According to r2SCAN, from the optical spectrum, TiAsTe (space group Immm) has a plasma energy of the free electrons of 1.59 eV.
According to r2SCAN, from the optical spectrum, GaCoMn (space group I4mm, No. 107) has a plasma energy of the free electrons of 5.80 eV.
At the r2SCAN, from the optical spectrum level, Al2Ir3Ti (space group P4/mmm, No. 123) shows a plasma energy of the free electrons of 5.53 eV.
At the r2SCAN+rVV10, from the optical spectrum level, PdNbTi2 (space group P4/mmm, No. 123) shows a plasma energy of the free electrons of 5.11 eV.